DFT results

r²SCAN + Landauer transport predicts that C at the Σ9 (114)[11̄0] symmetric tilt grain boundary in bcc Mo (at interstitial sites, 2.37 atoms nm⁻² of solute) (remark: this method missed its lab check on pure metals' clean boundaries) has a solute-induced increase in specific grain boundary resistance of 0.084 fΩ m², an AR of 0.975 fΩ m², a R̄ of 54.5 % and a Landauer conductance divided by cross-sectional area of 0.5591 ×10¹⁵ S/m².